- thortveitite (Sc₂Si₂O₇), point defect Bi_{Si}, 1/8 substitution: HSE06 (remark: doubtful: it includes the strain energy of another functional's geometry) substitution energy E_sub 8.91 eV